{"compound": "Ti8RhLa7Sb8O48", "space_group": "P312", "method": "r2SCANh", "magnetization M [μB per atom]": 0.0}
{"compound": "ZnSc2O4", "space_group": "Fd-3m", "method": "HSEsol", "magnetization M [μB per atom]": 0.0}
{"compound": "Ni3Si2", "space_group": "Cmcm", "system": "compare: mixture", "method": "RPBE", "V0 (RPBE) [Å³ per atom]": 11.74, "ΔEf (RPBE) [eV per atom]": -0.487, "experimental value": "Ni3Si2 (orthorhombic, Cmc21): formation enthalpy = -224 kJ/mol, or -0.464 eV/atom (298 K)"}
{"compound": "yttrium zirconium nitride (Y2ZrN3)", "space_group": "P-3m1", "system": "face: (0 0 1)", "method": "DFT (PBEsol)", "contribution of {001} to the surface area of the equilibrium crystal shape (ECS) [%]": 0.0}